First-principles data

Compound; Symmetry; Method; K0 [GPa]
ordered Al0.25In0.75N; P-43m, #215; SevenNet-l3i5 (machine-learned potential); 143
Al5InP4As2; Cm; PET-MAD-S 1.6+D3(BJ) (machine-learned potential); 76
ordered Ga0.6Al0.4As0.6Sb0.4; I-4m2, #119; SevenNet-0 (machine-learned potential); 50
W2MoS5Se; Cm, #8; MACE-MPA-0+D3(BJ) (machine-learned potential); 70
ordered InSb0.5As0.5; P-4m2, #115; PBEsol; 49
ordered Al0.75Ga0.25H3; R-3m, #166; PBE; 33
Cu5PdP2As2; Fmm2, #42; PET-OMAD-S (machine-learned potential); 96
InGaS3; R32, #155; PET-MAD-S 1.6 (machine-learned potential); 88